Simulation summary

Langmuir–Hinshelwood step cyclo[CH(O)CH<sub>2</sub>CH<sub>2</sub>CHCHCH](a) + O(a) → cyclo[CCH(O)CH<sub>2</sub>CH<sub>2</sub>CHCH](a) + OH(a) over Ru(10-11) / r²SCAN+rVV10//rev-vdW-DF2 (remark: the same calculation in rev-vdW-DF2 missed its lab check) / activation barrier with respect to the separately adsorbed reactants 1.34 eV
intermediate of the gas-phase reaction Ru(C2H5)Cp(CO)2 + B(OH)(OSiH3)2 → Ru(OB(OSiH3)2)Cp(CO)2 + C2H6, singlet, whose only reacting bonds are the old Ru-C and the new H-C; second reactant: a molecular model of boron's hydroxyl; surface modeled: silica / ωB97X-D3(BJ) / distance between the Ru and C atoms whose bond is broken in the reaction 2.56 angstrom / Ru-C MBO (bond broken on reaction) 0.34 / distance between the H and O atoms whose bond is broken in the reaction 2.04 angstrom / H-O MBO (bond broken on reaction) 0.05 / r_Ru–O (bond formed during the reaction) 3.00 angstrom / Mayer bond order of the Ru–O bond formed in the reaction 0.03